Simulation summary

compound  space group  theory  bulk modulus B0 [GPa]  experiment
zinc-blende SiGe  F-43m  LDA  86  -
Al5GaP3As3  Cm  PET-MAD-S 1.6 (machine-learned potential)  72  -
rock salt BaO  -  PBE+D3(BJ)  71  bulk modulus 66.2 GPa (halite, isothermal)
TaNb2Ge6  C222  MACE-MPA-0 (machine-learned potential)  183  -
CdZnTe2  Cm  Stillinger-Weber (force field)  48  -
IrPtSi2  Pmn21  PET-OMat-S (machine-learned potential)  202  -
K4AgAuAs2  C2/m, #12  PBEsol  23  -
Y4Hf3SnO14  R-3m, #166  MACE-MPA-0 (machine-learned potential)  181  -
In2AlGaO6  R3, #146  SevenNet-l3i5 (machine-learned potential)  182  -
NiPtSi  P-62m, #189  MACE-MPA-0 (machine-learned potential)  199  -
MgGeP2  I-42d  PET-OMat-S (machine-learned potential)  63  -
Mg3SbAs  Cmme  PET-OMat-S (machine-learned potential)  43  -